Crystal; System; Method; Remark; Nearest-neighbour distance from Mg [Å]
an extra Mg atom in amorphous Si4O5N2; charge 0, mean over cells' lowest sites; r²SCAN; "this method missed its lab check; a learned potential made the glass"; 1.99